Computed values

crystal; symmetry; case; method; remark; mixing enthalpy ΔH_mix [meV per atom]; ΔH_mix/[x(1 − x)] [eV per shared site]; crystallographic density D_x [g/cm³]; excess volume relative to Vegard's law [%]
SrZrₓSn₁₋ₓO₃ (x = 0.875); I4/mcm; randomly substituted solid solution; DFT-r2SCAN; The cell didn't keep the structure that is given, since the atoms of one kind of site moved 0.36 Å together, so its values are those of a distorted form; -8.5; -0.390; 5.52; 0.1